Calculated properties

## gas-phase reaction Zn(NHtBu)2 → Zn(NHtBu) + NHtBu
r2SCAN-D4//PBE0-D3(BJ) results
remark: not checked against measurements
bond dissociation enthalpy at 298 K: 308.9 kJ mol⁻¹

## Ru in #194, Hᵢ migration, no tunneling, in the fastest direction, along [001]
r2SCAN + harmonic transition-state theory results
remark: this method missed its lab check on activation energies
log₁₀ D (D in m²/s) at 100 °C: -13.9
log₁₀ D (D in m²/s) at 400 °C: -10.5
log₁₀ D (D in m²/s) at 800 °C: -8.9
effective activation energy of diffusivity, −kB d(ln D)/d(1/T), at 400 °C: 0.57 eV
common logarithm of the diffusion frequency factor D₀ in m²/s at 400 °C: -6.2

## a free-standing (0001) film of 2 cation layers cut from wurtzite (P63mc) ZnO, 2×2 cell, with 2 × (OH⁻ added on the positive face and H⁺ added on the negative face) per 36 Å² cell
r2SCAN+rVV10 results
remark: not checked against measurements
E_surf (mean of both faces, relative to the crystal and free H2O at 0 K): 0.6 J/m2
energy relative to bulk wurtzite (P63mc) and isolated H₂O at 0 K: 323.9 meV per cation

## amorphous Al₂O₃ film with TaN(001) top and bottom electrodes and 4.8 × 10¹⁴ cm⁻² of extra oxygen, O atom (bonded to 2 Al at 1.72 to 1.74 Å with an angle of 123°; 4.3 Å into the amorphous Al2O3 from the electrode's outer plane) in a stack
LAK ΔSCF on r2SCAN geometries results
remark: atoms' shifts narrowly missed their lab check; one small model of the interface; the stack has a lower, rebuilt form; the shift's zero is unsure by a few tenths of an eV
O 1s CLS vs. mean BE in a-Al₂O₃ at 3–5.5 Å from the metal: -1.26 eV

## bare copper (111) substrate, band of the umbrella of CH3 bonded to C (one mode per cell) at the reacting site after the step EtSH → SEt* + H* (EtSH dissociates at a bond to H), 0.9 nm² cell
r2SCAN+rVV10 results
remark: such values missed their lab check in r2SCAN+rVV10; the product may have lower forms
harmonic wavenumber: 1386 cm-1

## vacant O site near the boundary between non-crystalline Al₂O₃ and non-crystalline In₃GaZn₂O₈, 3.3 Å into the amorphous Al2O3 from interface 1, at a site bonded to 4 Al, Fermi level at the VBM of amorphous In3GaZn2O8, against O2 molecules
HISS results
remark: one site in one model; not converged with the cell's size; a lower structure may be missing; not checked against measurements
defect formation energy in charge state +2: -1.45 eV

## Si(110), with one H on each top Si atom, etch step (*Si)(*SiH)2Si(OH) + H2O(g) + H2O(g) → (*SiH)2Si(OH)2 + *SiH + H2O(g) (H2O breaking the Si-Si back bond, with a second H2O as the proton's relay), 1.25 nm² cell
transition-state theory on rev-vdW-DF2//r2SCAN+rVV10 results
remark: r2SCAN+rVV10 missed its lab check on barriers; a higher saddle may lie on the way
log₁₀[k(25 °C)/s⁻¹] for reaction from the adsorbed complex: -16.1
log₁₀[k(250 °C)/s⁻¹] for reaction from the adsorbed complex: -4.6
log₁₀[k(600 °C)/s⁻¹] for reaction from the adsorbed complex: 1.4

## BN in F-43m, Ge on B's site, with the pure elements as reservoirs
hybrid DFT (HSE06) results
remark: not checked against measurements
defect formation energy with EF halfway between the VBM and CBM: 6.17 eV
most stable charge state with the Fermi level at midgap: 1 e
defect formation energy at the valence band maximum (q = +1): 3.27 eV